{"formula": "distorted form of the adsorbate-free c-TaN(100) surface", "case": "C atom (bonded to 3 H and N; one of 8 alike) of intact adsorbed Hf(NMe2)4, θ = 0.65 nm⁻²", "xc": "r2SCAN ΔSCF on r2SCAN+rVV10 geometries", "remark": "its lab check passed, but had no case like this; the thin slab distorts; the surface is metastable, as it has a lower form; the slab is probably too thin, so it may be 0.4 eV off; the hole is probably overscreened in this small cell; a charge-transfer final state, so the main line may lie higher", "C 1s binding energy (referenced to the Fermi level, calibrated to one measured line) [eV]": 287.20}
{"formula": "H loss from SiH3Cl* to give SiH2Cl* and H* on the Si-terminated (110) facet of Mo3Si already carrying 8.9 Si adatoms per nm²", "case": "simulation cell of 1.35 nm² in the surface plane", "xc": "rev-vdW-DF2", "remark": "not checked against measurements", "reaction energy at infinite separation of the adsorbed species [eV]": -0.92}
{"formula": "reaction CH* → C* + H* on Al-terminated D023-ZrAl3(110)", "xc": "rev-vdW-DF2", "remark": "not checked against measurements", "reaction energy at infinite separation of the adsorbed species [eV]": 0.66}
{"formula": "hydroxylated rutile-phase SnO2(110) with 4.7 on-top OH and 4.7 bridging OH per square nanometre", "case": "C atom (in C2H5O; bonded to 3 H and C) of the adsorbed product of the step OH* + EtOH → OEt* + H2O, θ = 0.78 nm⁻²", "xc": "r2SCAN+rVV10", "remark": "the product may have lower forms", "bond length d(C-H) [Å]": 1.09, "C–C bond length [Å]": 1.51, "height z (z = 0 at the top heavy atom of the adsorbate-free surface) [Å]": 1.8}
{"formula": "interstitial metal atom, Hf, in a-SiN:H with hydrogen concentration of 20 at.%", "case": "EF = E_CBM − Eg/2", "xc": "PBEsol on r2SCAN geometries", "remark": "not checked against measurements; the glass is a bond-switching model; no lower charge was tried", "ground-state charge state [e]": 0.00}
{"formula": "In-site-doped In2O3 (Ia-3) with [Zr]/([Zr] + [In]) = 1.56% (4.8×10²⁰ cm⁻³)", "case": "neutral impurity under periodic boundary conditions, site surrounded by 6 O, site-symmetry group 2, cell held at the undoped r2SCAN lattice, without spin-orbit coupling", "xc": "LAK on r2SCAN geometries", "remark": "not checked against measurements; another form is close in energy, and other methods may prefer it", "ratio of free-electron concentration to dopant concentration": 1}
{"formula": "decomposition of chemisorbed or physisorbed AlCl3F to surface-bound AlCl3 and F on Al/Ru-terminated RuAl(110)", "xc": "optB88-vdW//rev-vdW-DF2", "remark": "the same calculation in rev-vdW-DF2 missed its lab check; DFT didn't follow the whole path", "ETS − EIS, with the adsorbed reactant as initial state [eV]": 0.80}
{"formula": "reaction NbI5* + H* -> NbI4* + HI* on silicon-terminated NbSi2(10-12) precovered with 9.8 H/nm²", "case": "simulation cell of 1.53 nm² in the surface plane", "xc": "harmonic transition-state theory on r2SCAN+rVV10//rev-vdW-DF2", "remark": "the same calculation in rev-vdW-DF2 missed its lab check on clean surfaces' barriers; the surface itself rearranges; the layer rearranges into a higher form than its reference, and a lower one may exist; the barrier may be too high, as the path starts above the reactants' lowest state; may be too fast, as any rise to the separated fragments isn't counted", "200 °C forward rate constant per site at unit coverages, log10(k/s⁻¹)": -5.8, "300 °C forward rate constant per site at unit coverages, log10(k/s⁻¹)": -2.4, "400 °C forward rate constant per site at unit coverages, log10(k/s⁻¹)": -0.1}
{"formula": "loss of one O atom from adsorbed HCHO to the Ru(0001) surface, leaving CH2* and O*, at a CO precoverage of 9.8 per nm²", "case": "simulation cell of 1.02 nm² in the surface plane", "xc": "RPBE//rev-vdW-DF2", "remark": "not checked against measurements", "reaction energy at infinite separation of the adsorbed species [eV]": -0.47}
{"formula": "O vacancy in the near-interface region of SiO2 on polar-face Al0.25Ga0.75N", "case": "1.0 Å into the amorphous SiO2 from interface 1, the metal face, (0001), of Al0.25Ga0.75N against SiO2, total charge +2, reaction: H in the O vacancy + H on a nearby anion → the vacancy + H2", "xc": "HSE06 hybrid DFT", "remark": "one path at one site in one model; the H2 is bound to the site; not checked against measurements", "Ea (forward) [eV]": 0.90, "backward barrier [eV]": 0.05, "energy difference between final and initial states, E_f − Ei [eV]": 0.85}
{"formula": "wurtzite GaN with Y replacing Ga at the 180° domain wall on (11-20)", "case": "inversion domain boundary of armchair type, q = 0, areal defect density 1/(114 Å²)", "xc": "HSE06 on r2SCAN+rVV10 geometries", "remark": "not checked against measurements", "defect–domain-wall binding energy (positive = attractive) [eV]": 0.108, "abs(ΔE) between the two domains [eV]": 0.000}
{"formula": "intermediate in the gas-phase ligand metathesis Ti(CH3)Cl3 + Al(C2H5)3 → Ti(C2H5)(CH3)Cl2 + Al(C2H5)2Cl", "case": "singlet spin state, old bonds retained alongside the new", "xc": "ωB97M-V//ωB97X-D3(BJ)", "remark": "not checked against measurements", "enthalpy change from the free reactants at 298 K [kJ/mol]": -41.0}
{"formula": "amorphous gallium zinc oxide with an atomic Ga:Zn ratio of 1:5", "case": "Zn atom (bonded to 4 O; 3.93 Å from the defect) at an O vacancy holding one H (charge +1; as H on metal; the missing O was bonded to 1 Ga and 2 Zn; nearest metals Zn at 1.7 Å, Zn at 1.9 Å, Ga at 2.4 Å, Zn at 2.8 Å and Zn at 2.8 Å)", "xc": "r2SCAN meta-GGA", "remark": "such values missed their lab check; a learned potential made the glass", "⁶⁷Zn quadrupolar coupling constant C_Q [MHz]": 34.0, "electric-field-gradient (EFG) asymmetry η": 0.31}
{"formula": "hydroxylated monoclinic ZrO2(-111), with 4.5 bridging OH per nm²", "case": "ordered monolayer of the silanetriol C6H8O3Si (O-H* + R-Si(OH)3 → O-Si(OH)2R* + H2O, R = phenyl), 4.51 molecules per nm², 2 per cell", "xc": "rev-vdW-DF2", "remark": "this kind of calculation missed its lab check; such tilts were far too large; the silanes aren't cross-linked; includes a rearrangement of the surface", "average tail tilt angle from the surface normal [°]": 17}
{"formula": "Ni substituting for Cu at the (211) twin boundary in θ-CuAl2", "case": "substituting for Cu 3.1 Å from the boundary plane, one solute atom per 0.74 nm²", "xc": "r2SCAN meta-GGA", "remark": "not checked against measurements", "E_seg relative to a substitutional site in bulk CuAl2 (negative if bound) [eV]": -0.18}
{"formula": "tetragonal strontium titanium trioxide", "sg": "I4/mcm", "case": "Zn_Ti, charge -1, spin 1/2, about C1 symmetry, nucleus: O with 2 Ti at 1.89 to 2.08 Å and 3 Sr at 2.70 to 2.79 Å, 5.1 Å from the atom with the most spin", "xc": "HSE06 hybrid DFT", "remark": "this charge is never the stable one; some of the distortion may be the host's own", "smallest-magnitude principal value of the ¹⁷O hyperfine tensor [MHz]": 0.34, "oxygen-17 hyperfine interaction tensor eigenvalue with the middle absolute value [MHz]": 0.45, "oxygen-17 hyperfine interaction tensor eigenvalue farthest from zero [MHz]": -18.2, "core contribution to the ¹⁷O Fermi contact term [MHz]": 5.38}